Compound  System  Theory  Remark  Change in transition-state energy from the clean surface, with both energies relative to the gas [eV]
reaction MoCp(CO)2(NO)* → Mo(cyclo[CCHCHCHCH])(CO)2(NO)* + H* on Mo(110) precovered with 9.1 CO per nm²  simulation cell of 1.75 nm² in the surface plane  RPBE//rev-vdW-DF2  the barrier may be too high, as the path starts above the reactants' lowest state; the layer rearranges into a higher form than its reference, and a lower one may exist  3.16
surface reaction Al(CH₃)₃* → Al(CH₃)₂* + CH₃* on the (111) facet of Rh precovered with 1.9 acac nm⁻²  1.57 nm² cell, acac: acetylacetonate  rev-vdW-DF2  this method missed its lab check on clean surfaces' barriers; the clean surface's cell may differ in width  0.35
dissociation of adsorbed CH₃CH(CH₃)OH into CH₃C(CH₃)OH* and H* on Ru(0001) carrying 0.6 p-cymene per nm²  1.59 nm² cell, cymene: p-cymene  RPBE//rev-vdW-DF2  the clean surface's cell may differ in width  0.15